Calculated properties

When orthorhombic TiVO4 (Cmmm, No. 65) is calculated with LDA, the net magnetic moment μ is 0.17 μB per atom.
We ran r2SCAN on trigonal ordered AlP0.5As0.5 (P3m1, No. 156) and found that its atomic volume is 21.7 Å³/atom.
We ran PBEsol on HfZrGe2O8 (I-4) and found that its atomic volume is 10.3 Å³/atom.
When rutile titanium dioxide (P42/mnm, No. 136) (at 12 GPa) is calculated with PBE (remark: doubtful), the CBM effective mass is 0.83 m₀. In experiments on TiO2 (anatase, I41/amd) at ambient pressure, the electron mass is 1 m_e (smallest effective mass, slightly oxygen-deficient).